Computed values

Task: estimate the PBE0-D3(BJ) result for gaseous Hf(SiMe3)4.
Answer: central-atom-to-ligand Hf-Si distance 2.736 Å, central Hf atomic charge from intrinsic atomic orbitals 0.99 e and Bader partial charge on the Hf centre 1.64 e